First-principles data

* Mo in Im-3m, cubic, Mn_Mo-O_i pair, 108-atom host supercell, defects separated by 1.88 Å, no host atom adjacent to both, 5 molybdenum atoms next to the oxygen: r²SCAN (remark: not checked against measurements; the functionals find different magnetic states; this functional magnetizes the host in some of these cells, perhaps spuriously) binding energy (positive if they attract) 0.867 eV
* Cu in Fm-3m, cubic, substitutional Mg-Mg pair on Cu sites, cell with 108 lattice sites, actual separation 4.39 Å, nominal site separation 4.37 Å, 2 mutual host neighbours: RPBE on rescaled r2SCAN geometries (remark: the same calculation in r2SCAN missed its lab check on indium's pairs in Cu and Ag) binding energy (positive if they attract) 0.005 eV